Calculated properties

[PET-OMat-S (machine-learned potential)] GeV3 (#223), on the lattice of V3Sn (remark: without LO-TO splitting): highest Γ-point phonon frequency = 198 cm⁻¹
[SevenNet-0 (machine-learned potential)] CCo2Sc (#180) (remark: without LO-TO splitting): highest Γ-point phonon frequency = 545 cm⁻¹